First-principles data

hybrid DFT (HSE06) predicts that Au_La in hexagonal lanthanum sesquioxide [P-3m1] (remark: a charge may not be stable; a further charge may be stable; the carriers may be the host's own) has a highest stable charge of 4 e.